Bi14Mo5O36 (space group C2, #5); DFT (r2SCAN); atomic volume: 15 Å³/atom
half-Heusler NbIrGe (space group F-43m), electrons; HSE06 + spin-orbit coupling; maximum power factor divided by relaxation time at 600 K with a Seebeck coefficient magnitude of at least 100 μV/K: 19 ×10¹⁰ W/(m K² s); maximum power factor divided by relaxation time at 900 K with a Seebeck coefficient magnitude of at least 100 μV/K: 44 ×10¹⁰ W/(m K² s)
LaP2 (space group Cc, #9); DFT (r2SCAN); single-crystal elastic constant C44: 43.8 GPa; single-crystal elastic constant C55: 44.8 GPa; single-crystal elastic constant C66: 45.1 GPa; single-crystal elastic constant C15: 1.9 GPa; single-crystal elastic constant C25: 1.7 GPa; single-crystal elastic constant C35: -3.0 GPa
K2MgSn2S6 (space group C2/m, #12); r2SCAN+rVV10; rms vibrational amplitude of potassium along a single axis at T = 298 K: 0.139 Å; rms vibrational amplitude of magnesium along a single axis at T = 298 K: 0.110 Å; rms vibrational amplitude of tin along a single axis at T = 298 K: 0.094 Å; rms vibrational amplitude of sulfur along a single axis at T = 298 K: 0.099 Å